{"compound": "rhombohedral AgCu", "space_group": "R-3m, no. 166", "system": "(11-20) surface, thickness t = 5.5 Å", "method": "rMS-RPBEl", "remark": "doubtful: it includes the strain energy of another functional's geometry", "surface energy σ [J m⁻²]": 1.10}
{"compound": "L12 ZrPt3", "space_group": "Pm-3m", "system": "(111) surface, 6.9 Å film", "method": "HSE06", "calculated energy band gap [eV]": 0.00}
{"compound": "tetragonal AgCd2GaO4", "space_group": "I-42m, no. 121", "system": "(100) surface, thickness t = 10.2 Å", "method": "LDA", "valence band maximum below the vacuum level [eV]": 6.83}
{"compound": "monoclinic Sc6Ge2PTe3", "space_group": "C2/m, no. 12", "system": "neutral tellurium vacancy defect (Vac_Te) (site 1 of 2), pure-element reservoirs, 36-atom supercell", "method": "HSE06", "remark": "doubtful: it includes the strain energy of another functional's geometry", "energy of formation [eV]": 3.82}
{"compound": "orthorhombic Ag2SiO3", "space_group": "Pmmn, no. 59", "method": "HSE06", "calculated energy band gap [eV]": 1.19}
{"compound": "rhombohedral K2SrSnBr6", "space_group": "R3, no. 146", "system": "substitutional tellurium on the bromine site (Te_Br) (site 2 of 2), dopant: Te, 16.7%", "method": "mBEEF", "remark": "doubtful", "total spin magnetic moment of the cell [μB]": 0.500, "maximum local spin moment [μB]": 0.215}
{"compound": "1T-TiS2", "space_group": "P-3m1, no. 164", "system": "substitutional cerium on the titanium site (Ce_Ti), 1 out of 9", "method": "MACE-MPA-0+D3(BJ) (machine-learned potential)", "substitutional energy [eV]": -0.27}
{"compound": "orthorhombic In2AlN2As", "space_group": "Imm2, no. 44", "system": "neutral nitrogen on the arsenic site (N_As), 30-atom supercell", "method": "HSE06", "near-Fermi-level density of states (DOS, window half-width ≈ 0.4 eV) [states/eV per atom]": 0.033}
{"compound": "trigonal Ti5NbCN5", "space_group": "P3m1, no. 156", "system": "neutral carbon on the nitrogen site (C_N) (site 1 of 5), 48-atom supercell", "method": "LDA", "remark": "doubtful: the k-mesh, or the interpolation on it, may be too coarse", "near-Fermi-level density of states (DOS, window half-width ≈ 0.4 eV) [states/eV per atom]": 0.373}
{"compound": "cubic Mg3ZnN", "space_group": "Pm-3m, no. 221", "method": "r2SCAN", "mean atomic volume [Å³ per atom]": 15.4}
{"compound": "MgAs2P2", "space_group": "P21/c", "method": "HSE06", "enthalpy of formation [eV/atom]": -0.31}
{"compound": "rhombohedral Zn5S3Te2", "space_group": "R3m, no. 160", "system": "substitutional bismuth on the sulfur site (Bi_S) (site 3 of 3), 1 out of 12", "method": "rVV10", "remark": "doubtful: the moment doesn't fit the electron count, so bands are partly filled on this k-mesh", "total spin magnetic moment of the cell [μB]": 0.558, "maximum local spin moment [μB]": 0.144}